HSE06 on r2SCAN geometries predicts that Ru diffusion by exchange with a vacancy in trigonal NV2 in No. 162 (replacing vanadium, with a vanadium-site vacancy as its partner) (remark: not checked against measurements; a lower path may be missing; a hybrid on so coarse a k-mesh is unreliable in a metal; activation energies built on it missed their lab check) has a migration barrier (within the (001) plane) of 0.60 eV.

r2SCAN gives wurtzite GaN with Zn on 8.33% of the cation sites and Zr on 8.33% of the cation sites ((0001) film at 0% biaxial strain, one quasi-random Ga40Zn4Zr4N48 cell) (remark: the same calculation in r2SCAN+rVV10 missed its lab check) an optical permittivity perpendicular to c of 5.74 and an optical permittivity along c of 5.96.

r2SCAN predicts that an O atom (bonded to 1 Ga and 3 Zn; 3.44 Å from the defect) at interstitial H (charge -1; as a hydroxyl; nearest metals Ga at 2.2 Å, Ga at 2.4 Å, Zn at 2.4 Å, Zn at 2.6 Å and Zn at 2.7 Å) in a-Ga-Zn-O (cation ratio Ga:Zn = 1:1) (remark: not checked against measurements; a learned potential made the glass; metals trap two of the electrons, and in HSE06 such forms are almost never as stable as charge +1; includes a lasting rearrangement of the glass; without the cell's charged background, about 0.2 eV higher per unit of positive charge; with the core hole its sign may differ) has an initial-state O 1s binding-energy shift (relative to its element's mean in the defect-free film) of -0.01 eV and an initial-state O 1s binding-energy shift (relative to the same atom without the defect) of 0.00 eV.

r2SCAN+rVV10 gives polar orthorhombic HfO2 (space group 29) with cation-site Mg at 3.12% and compensating O vacancies on 1.56% of the O sublattice (zero external stress, one special quasi-random Hf31MgO63 cell, domain-wall-free switching with interchange of the spacer and polar layers) (remark: another path to the same state is lower) a volume per cation site (at the transition state) of 35.16 Å³ and a calculated band gap (at the transition state) of 4.30 eV.

B2GP-PLYP-D3(BJ)//ωB97X-D3(BJ) predicts that gaseous CF3CH2OCF2CHF2 (name: 1,1,2,2-tetrafluoroethyl 2,2,2-trifluoroethyl ether) has a vertical ionization energy of 12.68 eV and an adiabatic ionization energy of 11.14 eV.

transition-state theory on PBEsol with r2SCAN+rVV10's prefactor gives one Ir adatom on Ir(111) with substitutional Zn at x = 0.25 in the first atomic layer (remark: not checked against measurements; the added element's arrangement is assumed) a rate per path of hopping in the easiest direction (25 °C) of 0.62 s⁻¹, a rate per path of hopping in the easiest direction (100 °C) of 210 s⁻¹, a rate per path of hopping in the easiest direction (250 °C) of 160000 s⁻¹ and a rate per path of hopping in the easiest direction (400 °C) of 6.1e+06 s⁻¹.

r2SCAN+rVV10 gives a slab model of the orthorhombic Pbcn Hf0.5Zr0.5O2 (111) surface (free-standing, 5 cation layers) (indexing cell: 4.9 × 5.7 × 5.2 Å, cation order: alternating Hf/Zr planes, adsorbates: none) (remark: this method missed its lab check; it may have no barrier to the lower form; only metastable) a change from the bulk in the spacing between cation layers 1 and 2 (counted from the face with the higher vacuum level) of -0.1 %, a change from the bulk in the spacing between cation layers 2 and 3 (counted from the face with the higher vacuum level) of 0.2 %, a change from the bulk in the spacing between cation layers 3 and 4 (counted from the face with the higher vacuum level) of 0.0 % and a change from the bulk in the spacing between cation layers 4 and 5 (counted from the face with the higher vacuum level) of -0.2 %.

r2SCAN+rVV10//rev-vdW-DF2 gives the dissociation of adsorbed cyclo[CH(SiCl3)CHCHCHCH] into adsorbed Cp and SiCl3 on the Si-terminated C49-TiSi2(021) surface (lattice parameters a < c < b) (remark: not checked against measurements) a reaction energy (each species adsorbed separately) of -0.14 eV.

r2SCAN ΔSCF on r2SCAN+rVV10 geometries gives a surface Mg atom (bonded to 5 O, and to F of the adsorbate; 0.2 Å above the adsorbate-free surface's top heavy atom) beside reacted HF (split into F (on Mg) and H (on O)) on bare MgO(100) surface (surface coverage 0.71 nm⁻²) (remark: its lab check passed, but had no case like this; its calibration, in a metal, may not carry over; other products may be lower) a core-level Mg 2p3/2 binding energy (from the vacuum level of the adsorbate-free surface, calibrated to one measured line) of 53.75 eV.

LAK on r2SCAN geometries predicts that an O atom (bonded to 4 In; 3.39 Å from the defect) (the lower in coupling of 2 such) at an O vacancy (charge 0; the missing O was bonded to 3 In; nearest metals In at 1.7 Å, In at 2.1 Å, In at 2.1 Å, In at 3.1 Å and In at 3.6 Å) in non-crystalline In–Ga–Zn oxide with [In]:[Ga]:[Zn] = 10:1:1 (remark: such values missed their lab check; a learned potential made the glass) has a quadrupole coupling C_Q of ¹⁷O of -2.43 MHz.

r2SCAN+rVV10 predicts that the reaction Al* + F* + SiH4(g) → AlH* + SiH3F(g) at a top Al atom (originally bonded to 5 F) on amorphous AlF3 (in-plane supercell area: 1.39 nm2) (remark: not checked against measurements; one site of one small amorphous model) has a reaction energy of the ligand's uptake of 0.65 eV.

r2SCAN+rVV10 gives layered hexagonal phase of Al0.67Sc0.33N with a gallium cation fraction of 16.7%, constrained to stay flat (fully relaxed, single Al24Sc16Ga8N48 SQS) an effective coordination number of Al of 4.4, a mean bond length of Al of 1.973 Å, an effective coordination number of Sc of 4.8, a mean bond length of Sc of 2.113 Å, an effective coordination number of Ga of 4.5 and a mean bond length of Ga of 2.016 Å.

HSE06-D3(BJ)//r2SCAN+rVV10 predicts that the etch reaction SrF2(s) + CH4(g) → SrF(CH3)(g) + HF(g) of SrF2 bulk in Fm-3m (remark: only r2SCAN+rVV10 has a lab check's verdict) has an overall reaction energy per atom removed of 7.25 eV.

transition-state theory on PBE0-D3(BJ) on r2SCAN+rVV10 geometries predicts that one HCl molecule in amorphous hydrogenated silicon carbonitride (a-SiCN:H) containing 39 at.% hydrogen (Si36N22C28H54 model) (remark: not checked against measurements; the glass is a bond-switching model; may hold only below about 10^4 Pa; for the intact gas, which may also react with the glass; uncertain by an order of magnitude or more; a real film may be far more permeable; in some cells what the saddle joins is unconfirmed, or the top is approximate, as no saddle converged, or the gas reacts beyond the saddle, or one of the path's saddles is unconfirmed, so the barrier may be too low) has a log10 of the permeability in mol/(m s Pa) (dilute gas, 25 °C, median over 5 cells) of -26.0.

r2SCAN-D4//ωB97X-D3(BJ) predicts that the gas-phase dissociative ionization e⁻ + AlH(NCO) → AlH + NCO⁺ + 2 e⁻ (remark: not checked against measurements) has a thermochemical threshold energy at 0 K of 15.79 eV.

ωB97M-V//ωB97X-D3(BJ) gives the splitting of the free AsI⁺ molecular ion into a singly charged arsenic cation and a neutral iodine atom (remark: not checked against measurements; an atom's spin-orbit lowering may be too small) a dissociation energy at 0 K of 3.18 eV.

PBEsol gives N at the coincidence interface of Ru(0001) with β-Si3N4(0001) (one solute atom per 1.58 nm², matched at 25:3 surface cells, rotated by 30°, Si3N4 strained by 2.6% and 2.6%) (remark: the same calculation in r2SCAN missed its lab check; an idealized interface, with no sites tried inside the Si3N4) a Rice-Wang change in the work of separation per solute atom (negative if embrittling) (solute on the Ru fracture surface) of -1.00 eV.

r2SCAN+rVV10//rev-vdW-DF2 predicts that cyclo[CCCHCHCH]* → CHCHCCCH* on the Co/Si-terminated (100) surface of CoSi (remark: not checked against measurements; the slab's lower magnetic state isn't used) has a reaction energy (each species adsorbed separately) of 0.00 eV.

r2SCAN+rVV10 predicts that a single Br atom on freestanding pristine 1L h-BN (at the transition state for permeation) (remark: bonds of the sheet break open) has a distance from the sheet's mid-plane of 0.42 Å, a Bader charge of Br of -0.44 e, a magnetic moment in the PAW sphere of Br of 0.20 μB, a shortest distance from the guest Br to the sheet's B of 1.89 Å, a largest displacement of an atom of the sheet of 3.00 Å and a deformation energy of the sheet of 12.73 eV.

PW6B95-D3(BJ)//ωB97X-D3(BJ) gives gas-phase ligand exchange between Ga(CH3)3 and Si2H6 to form GaH(CH3)2 and CH3SiH2SiH3 (remark: not checked against measurements) an activation enthalpy at 298 K (from separated reactants, singlet path) of 103.0 kJ/mol.

B2GP-PLYP-D3(BJ)//ωB97X-D3(BJ) gives the gas-phase dissociative electron attachment e⁻ + HfF(NMe2) → Hf(NMe2) + F⁻ (remark: not checked against measurements) a thermochemical threshold energy at 0 K of 3.51 eV.

ωB97M-V/SMD//B3LYP-D4 gives the first transition state in the aqueous cleavage of the Y-O bond of YCl2(H2O)-OY(OH)2(H2O) (a cluster model of Y2O3) by H2O2 (keeping its O-O bond) (3 further explicit waters, etchant at 1 mol/L, a path on which the metal first binds the new group; at this point: Y-O forms) a Y-O Wiberg bond order (bond to the leaving group) of 0.37, an intrinsic atomic orbital charge on the central Y of 1.26 e, an intrinsic atomic orbital charge on the leaving O of -0.81 e and a Y-O Wiberg bond order (forming bond) of 0.08.

rev-vdW-DF2 gives the reaction Rh(Me-amd)(CO)2* → Rh(CO)2* + Me-amd* on Rh(111) (Me-amd: N,N'-dimethylacetamidinate) a Rh-N distance in the transition state (breaking bond) of 2.07 Å, a magnitude of the transition state's imaginary frequency (rigid slab) of 54 cm-1, a net Bader charge on the adsorbate in the transition state of -0.45 e and a zero-point correction to the forward barrier of -0.02 eV.

ωB97M-V//ωB97X-D3(BJ) predicts that the CHI2 + Cl⁺ + 2e⁻ channel in the electron ionization of gas-phase CHClI2 has a thermochemical threshold energy at 0 K of 16.13 eV.